Simulation summary

Q: What does r²SCAN+rVV10 give for C19H11NO2 (space group Pc, No. 7)?
A: The n(C 2p) per atom summed over filled states is 2.7, the DOS-weighted average of E − E_VBM over occupied C 2p states is -5.56 eV, the n(H 1s) per atom summed over filled states is 0.7, the DOS-weighted average of E − E_VBM over occupied H 1s states is -6.73 eV, the n(O 2p) per atom summed over filled states is 4.2 and the DOS-weighted average of E − E_VBM over occupied O 2p states is -6.31 eV.

Task: estimate the r²SCAN+rVV10 result for Zr4BBr6 (space group Pbam, No. 55).
Answer: Zr 4d partial density of states at the Fermi level per eV per Zr atom 0.75, B 2p partial density of states at the Fermi level per eV per B atom 0.020 and Br 4p partial density of states at the Fermi level per eV per Br atom 0.022

Task: estimate the r²SCAN+U result for VP2O7 (space group P-1).
Answer: density of states effective mass for electrons 6.8 m0, effective DOS Nc (T = 300 K) 4.5e+20 cm^-3, ΔE to next CB (same spin) 0.00 eV, separation between the spin-up and spin-down conduction band minima 0.83 eV, effective hole mass 8.2 m0 and density of states effective mass of holes 6.6 m0

Task: estimate the r2SCAN meta-GGA result for the 99Ru Mössbauer parameters of ScTiRuRh (space group P4mm, No. 99).
Answer: Ru IS vs. Ru metal -0.01 mm/s, eQV_zz(Ru) 0.24 mm/s, electric field gradient Vzz at Ru 3.07 ×10²¹ V/m² and asymmetry parameter of the electric field gradient at Ru 0.00